{"compound": "γ-titanium aluminide", "space_group": "P4/mmm, #123", "method": "GGA-PBEsol", "mean density of states in a window of roughly ±0.2 eV centred on EF [states/eV per atom]": 0.917, "avg. Fermi velocity vF [10⁵ m/s]": 3.632}